Simulation summary

the transition state for the gas-phase protolysis reaction HfCl4 + HI → HfCl3I + HCl (reaction path with spin multiplicity 1) was studied in ωB97X-D3(BJ), where its forming H–Cl bond length equals 1.58 Å and its Mayer bond order of the forming H-Cl bond equals 0.41.
Within rev-vdW-DF2//r²SCAN+rVV10, the reaction O-H* + GeH4 → O-GeH3* + H2 on amorphous Al2O3 with 7.2 OH per nm² (1.11 nm² cell) (remark: r2SCAN+rVV10 missed its lab check on barriers; a higher saddle may lie on the way; a lower path may exist; includes a surface proton's move; one patch of a glass that a learned potential made; other bonds change too; the slab has a lower form) is found to have an activation barrier relative to the adsorbed state of 1.63 eV.
Within ωB97M-V/SMD//B3LYP-D4, the cleavage of the Sn–O bond by H2O2 (O–O bond retained) in water for the Sn(OH)3-OSn(OH)3 cluster model of SnO2 (with 3 extra explicit water molecules and 1 M etchant, route where the new group first attaches to the metal) (remark: this method missed its lab check; the metal has fewer neighbors than in many solids, so may react far more easily than its film; the metal may hold too few waters; ωB97M-V's barriers on metals are below measured ones; forms with a further bridge, which can be much lower, were left out) is found to have a maximum Gibbs energy rise from the reactants or any minimum to a later transition state at 25 °C of 49.2 kJ mol⁻¹ and a base-10 logarithm of the per-bond Eyring rate in s⁻¹ at 25 °C and an etchant concentration of 1 mol L⁻¹ of 4.2.
Within r²SCAN, zinc blende ZnO with Mg on 50% of the cation sites (stress-free, one quasi-random Zn24Mg24O48 cell) (remark: not checked against measurements) is found to have an energy relative to the wurtzite-type (B4) structure of 36.4 meV per formula unit.
Within PBEsol + Landauer transport, the fcc Cu(111) / Mo-terminated W5Si3-type Mo5Si3(110) junction (listed from the bottom up, matched at 12:2 surface cells, strained by up to 1.9%, close-packed rows parallel) (remark: the same calculation in r2SCAN missed its lab check on sharp joins of pure metals; an idealized interface; may not be converged) is found to have a specific resistance of 2.28 fΩ m², a mean probability of electron backscattering into the lower Cu for incidence from that side of 76.4 %, an average electron reflection probability on incidence from the upper Mo5Si3 of 43.7 % and a G/A (Landauer) of 0.2629 ×10¹⁵ S/m².
Within transition-state theory on ωB97M-V//r²SCAN+rVV10, the reaction O-H* + Hf(MeCp)2Me(OMe) → O-Hf(MeCp)2(OMe)* + CH4 (Hf(MeCp)2Me(OMe) = methoxo(methyl)bis(methylcyclopentadienyl)hafnium) at a full inhibitor layer of acetic acid (bound by AcOH + OH* → C2H3O2* + H2O; 3.4 per nm²) on OH-terminated amorphous SiO2 (4.1 OH nm⁻²) (at a gas pressure of 10 Pa, in a 1.45 nm² simulation cell) (remark: not checked against measurements; one patch of a glass that a learned potential made; the slab has a lower form; with estimated vibrations) is found to have an activation energy for reaction out of the adsorbed state from the Arrhenius equation at 250 °C of 1.75 eV, a log10(k/s⁻¹) from the adsorbed state at 250 °C of -5.4 and a log10 of the reactive sticking coefficient at 250 °C of -15.8.
The reaction Si-H + H2 → Si-H + H2 of one molecule with one Si-H bond in hydrogenated amorphous silicon carbide (a-SiC:H, 42 at.% H, Si40C44H60 cell) (at one typical bond of length 1.48 Å, where the Si under attack is bound to H at 1.48 Å and three C at 1.85, 1.87 and 1.89 Å, and the departing H to 1 Si) was studied in PBE0-D3(BJ) on r²SCAN+rVV10 geometries (remark: not checked against measurements; the glass is a bond-switching model), where its pre-reaction complex (PRC) formation energy from the free gas molecule and the empty glass host equals -0.14 eV.
An O atom (bonded to 3 In and 1 Ga; to 2 In and 1 Ga without the defect; 2.70 Å from the defect) at an O vacancy (charge 0; the missing O was bonded to 3 In and 1 Ga; nearest metals In at 1.5 Å, In at 1.9 Å, Ga at 2.4 Å, In at 2.8 Å and Zn at 3.2 Å) in amorphous In-Ga-Zn-O (In:Ga:Zn = 2:1:1) was studied in LAK on r²SCAN geometries (remark: such values missed their lab check; a learned potential made the glass; includes a lasting rearrangement of the glass), where its C_Q(¹⁷O) equals 2.36 MHz.
An O atom (neighbours Zn at 1.98 Å (which has 5 O), In at 2.19 Å (4 O), In at 2.23 Å (6 O), In at 2.29 Å (5 O); 3.08 Å from the defect) at an O vacancy (charge +1; the missing O was bonded to 2 In and 2 Zn; nearest metals Zn at 2.0 Å, In at 2.0 Å, In at 2.1 Å, Zn at 2.2 Å and Zn at 3.1 Å) in amorphous In-Ga-Zn-O (In:Ga:Zn = 5:1:6) was studied in HSE06 on r²SCAN geometries (remark: a learned potential made the glass; it may ionize in a larger cell; this form is never the stable one in HSE06), where its s-channel spin population in the atom's projector augmented-wave sphere equals 0.008 electrons and its p-orbital spin population in the atom's PAW sphere equals 0.067 electrons.
Within optB88-vdW//rev-vdW-DF2, the surface reaction Al(CH3)Br_ads → AlBr_ads + CH3_ads on Al3Ti(110), Al termination (remark: this method puts whole depositions too far uphill) is found to have a reaction energy E_rxn, non-interacting separate adsorbates of 0.49 eV.
Zn,O-codoped wurtzite Al0.67Sc0.33N with 2.08% of the cation sites occupied by Zn and 2.08% of the anion sites by O (stress-free, Al31Sc16ZnN47O SQS supercell, one configuration) was studied in r²SCAN+rVV10 (remark: this method missed its lab check), where its ordinary component of the high-frequency dielectric tensor, E ⊥ c equals 4.97 and its high-frequency dielectric constant parallel to the c axis equals 5.26.
an M-phase (P21/c) HfO2 (-101) film with 8 layers of metal ions and vacuum on both sides (after adsorption of 3 HCl per 35 Å² on each of the two surfaces) was studied in r²SCAN+rVV10 (remark: not checked against measurements), where its surface energy per unit area (mean of both faces, relative to the crystal and free HCl at 0 K) equals -0.13 J/m², its energy above the monoclinic bulk (space group P21/c), with HCl referenced to the free molecule at 0 K equals -35.4 meV per cation and its E_ads per HCl on the clean slab (negative if exothermic) equals -1.430 eV.
Within r²SCAN, an O atom (bonded to 1 Ga and 3 Zn; 3.68 Å from the defect) at an O vacancy holding two H (charge 0; as two H on metals; the missing O was bonded to 2 In and 1 Zn; nearest metals In at 2.0 Å, In at 2.1 Å, Zn at 2.2 Å, Ga at 2.9 Å and Zn at 3.3 Å) in amorphous InGaZnO4 generated with a cooling rate of 3 K/ps (remark: such values missed their lab check; a learned potential made the glass; the sign means little, as η is near 1) is found to have a C_Q(¹⁷O) of 3.14 MHz and an EFG tensor asymmetry of 0.97.
Within r²SCAN, the H-Si pair (H(i)–Si(C)) in 4H-carborundum (space group No. 186) (4H host, defect with charge +1 and Cs point-group symmetry) is found to have a defect bond length d_H-Si (shortest) of 1.479 Å and a net μ_spin of 0 Bohr magnetons.
the gas-phase dissociative ionization e⁻ + Y(MeCp)2 → Y(MeCp) + MeCp⁺ + 2 e⁻ was studied in r²SCAN-D4//ωB97X-D3(BJ) (remark: not checked against measurements; a ground state's spin is unsure), where its thermochemical threshold at 0 K equals 12.18 eV.
Within optB88-vdW//rev-vdW-DF2, the reaction Mo(C6H6)2(g) + 2 SiH3CH3(g) → MoSi2(s) + 2 C6H6(g) + C2H2(g) + 5 H2(g) (remark: this method missed its lab check, putting depositions too far uphill) is found to have a ΔE_elec of reaction of 0.97 eV, a free energy of reaction, ΔGr, at 200 °C and a partial pressure of 1 bar for each gas of -2.39 eV, a free energy of reaction, ΔGr, at 300 °C and a partial pressure of 1 bar for each gas of -2.98 eV and a free energy of reaction, ΔGr, at 400 °C and a partial pressure of 1 bar for each gas of -3.58 eV.
Within r²SCAN+rVV10, the reaction Si-O + H2O → Si-OH + H-O of one molecule with one Si-O bond in amorphous HfSiO4 network (at the bond with the lowest TS energy found) (remark: barely checked against measurements; a learned potential made the glass; probably about 0.2 eV too low, to judge by coupled cluster on molecules; the search is unsure in glasses with a metal; the attacked bond doesn't fully break; includes the molecule's move from another atom, where it may react more easily) is found to have a barrier height from the molecule's lowest-energy configuration adjacent to the bond of 1.37 eV.
SiF4(ads) → SiF3(ads) + F(ads) on the Ru(0001) surface was studied in rev-vdW-DF2 (remark: not checked against measurements), where its reaction energy E_rxn, non-interacting separate adsorbates equals 0.02 eV.
An inhibitor layer of ethanol (bound by EtOH + OH* → C2H5O* + H2O) on amorphous WO3 with 4.1 OH/nm² (model of the native oxide on W) (supercell area of 1.46 nm²) was studied in r²SCAN+rVV10 (remark: this method missed its lab check on layers' densities and losses; one patch of a glass that a learned potential made; this layer may not form), where its reaction energy per added molecule from 0 to 0.7 per nm² equals -0.39 eV, its reaction energy per added molecule from 0.7 to 1.4 per nm² equals -0.38 eV, its reaction energy per added molecule from 1.4 to 2 per nm² equals -0.20 eV and its reaction energy per added molecule from 2 to 2.7 per nm² equals -0.16 eV.
Within scalar-relativistic PBE0, an isolated system of one neutral tantalum atom and one neutral thallium atom (lowest state found, E(AB) − E(A) − E(B)) (remark: not checked against measurements; lacks spin-orbit coupling, which matters here) is found to have a pair potential V(r) at r = 2 Å of 4.541 eV, a pair potential V(r) at r = 2.2 Å of 0.974 eV, a pair potential V(r) at r = 2.4 Å of -0.725 eV and a pair potential V(r) at r = 2.6 Å of -1.471 eV.
Within CCSD(T)//PBE0-D3(BJ), the gas-phase reaction SiI(NMe2)3 → Si(NMe2)3 + I is found to have a DH_298 (bond dissociation enthalpy) of 346.2 kJ mol⁻¹.
The reaction Co* + 2 Cl* + 2 HI(g) → Co vacancy + CoI2(g) + 2 HCl(g) at a top Co atom (originally bonded to 5 Cl) on (10-14) CoCl2 (cell area 1.49 nm²) was studied in rev-vdW-DF2//r²SCAN+rVV10 (remark: r2SCAN+rVV10 missed its lab check on which materials etch), where its overall reaction energy per atom removed equals 1.71 eV.
the transition state in the aqueous cleavage of the Si-O bond of SiH(SiH3)2-OH (a cluster model of silicon) by H3PO4 (3 further explicit waters, etchant at 1 mol/L, direct path with no adduct; at this point: Si-O forms, Si-O breaks and 3 H transfers) was studied in ωB97M-V/SMD//B3LYP-D4, where its Si–O(leaving group) Wiberg bond index equals 0.51, its IAO charge on the central Si atom equals 0.63 e, its charge of the departing O atom in the intrinsic atomic orbital basis equals -0.80 e and its Wiberg bond index (WBI) for the incipient Si–O bond equals 0.25.
AlMe2Cl adsorbed on fluorinated hexagonal La2O3(0001), with 15.0 F per nm² (not dissociated, surface concentration 0.83E14 cm-2) was studied in ωB97M-V//r²SCAN+rVV10 (remark: not checked against measurements; one of several forms of this termination; counts from the monomer, though the vapour can be largely dimers; the surface is metastable, as it has a lower form), where its adsorption energy, defined as E(adsorbate/surface) − E(surface) − E(free adsorbate) equals -1.75 eV.
B-doped wurtzite GaN with B on 8.33% of cation sites ((0001) film, +2% epitaxial strain, one Ga44B4N48 SQS supercell) was studied in LDA (remark: the same calculation in r2SCAN+rVV10 missed its lab check), where its ordinary component of the high-frequency dielectric tensor, E ⊥ c equals 5.82 and its high-frequency dielectric constant parallel to the c axis equals 5.83.
CCN adsorbed on the (100) facet of RuAl with Al as the terminating layer was studied in rev-vdW-DF2 (remark: this method missed its lab check), where its formation energy relative to CH4(g), NH3(g) and H2(g) equals 3.75 eV.
Within r²SCAN+rVV10, the 180° domain wall on (11-20) in wurtzite ZnO (the armchair inversion boundary, at +5% biaxial strain across the polar axis) (remark: not checked against measurements) is found to have a domain wall energy density of 129.5 mJ/m², an energy barrier for domain-wall motion by one step, per unit area of 47.6 mJ/m², a critical field for barrierless motion of the entire domain wall at 0 K of 6.5 MV/cm and a difference in polarization between the domains on either side of the wall of 122.4 μC/cm2.
the reaction H2* + O* → OH* + H* on Ru/Si-terminated CsCl-type RuSi(110) was studied in optB88-vdW//rev-vdW-DF2 (remark: not checked against measurements), where its reaction energy E_rxn, non-interacting separate adsorbates equals -0.19 eV.
Within PBEsol on r²SCAN geometries, Cu diffusing by the vacancy mechanism in cubic scandium trialuminide (space group No. 221) (substitutional on the Al site, paired with V_Al) (remark: not checked against measurements) is found to have an impurity–vacancy binding energy (positive if attractive) of -0.09 eV.
Within DD-PBE0 on HSE06 geometries, the S-B pair (SSi–BSi) in elemental silicon (charge 0, spin 1/2, about C3v symmetry, nucleus: Si with 4 Si at 2.36 Å, 9.33 Å from the atom with the most spin, mean of 3 alike) (remark: probably depends on the cell's size) is found to have a local spin population from Voronoi analysis of 0.004 electrons.
the gas-phase dissociative ionization e⁻ + TaO(OMe)3 → TaO(OMe)2⁺ + OCH3 + 2 e⁻ was studied in PBE0-D3(BJ)//ωB97X-D3(BJ) (remark: not checked against measurements), where its thermochemical threshold at 0 K equals 12.01 eV.
Within r²SCAN, a Pd dopant on an Al site (PdAl) in cubic nickel monoaluminide (space group No. 221) (remark: not checked against measurements) is found to have a ΔEf relative to the most stable Pd site (Ni-rich limit set by E_f = 0 for a native defect) of 0.00 eV, a ΔEf relative to the most stable Pd site (Al-rich limit set by E_f = 0 for a native defect) of 1.97 eV and a defect formation energy relative to the lowest-energy Pd site, with chemical potentials halfway between their extremes of 0.94 eV.